Within SevenNet-l3i5 (machine-learned potential), ordered In$_{0.4}$Ga$_{0.6}$Sb (space group R3m, No. 160) (remark: without LO-TO splitting) is found to have a highest zone-center phonon frequency of 176 cm-1.